Computed values

We ran r2SCAN on beryllium zinc selenide (BeZn5Se6) [P3m1] and found that its harmonic mean of the directional hole effective masses is 0.372 m₀.